Ni3Fe4 [P-1]; r2SCAN+rVV10; volume per atom: 11.2 A^3/atom
SnGa2O4 [Ama2], P(i); the study of a defect (r2SCAN, against HSE06's band edges); energy of formation of the defect with the Fermi energy at the gap centre, in the growth limit that favours it: 4.04 eV; ΔE_f of the interstitial (E_F at mid-gap, μ of the pure element): 2.30 eV
SnGe3Te4 [R3m], H(i); r2SCAN+rVV10, against HSE06's band edges; formation energy of interstitial H⁺ with the Fermi level at the valence band maximum: 1.74 eV
WTi3Bi6O18 [P1]; HSE06; computed VBM–CBM gap: 3.55 eV